Simulation summary

amorphous gallium zinc oxide with an atomic Ga:Zn ratio of 1:5, Zn atom (with a share of the trapped electrons; neighbours O at 1.90 and 1.94 Å; nearest metal Ga at 2.42 Å; 1.59 Å from the defect) at an O vacancy (charge 0; the missing O was bonded to 1 Ga and 3 Zn; nearest metals Zn at 1.6 Å, Ga at 1.6 Å, Zn at 2.4 Å, Zn at 2.4 Å and Ga at 3.2 Å)
functional: DFT (r2SCAN)
remark: not checked against measurements; a learned potential made the glass; with the core hole its sign may differ
ΔEB(Zn 1s, initial state) with respect to the pristine-film Zn average: 1.00 eV
Zn 1s binding energy shift without final-state effects, relative to the same atom in the absence of the defect: 0.59 eV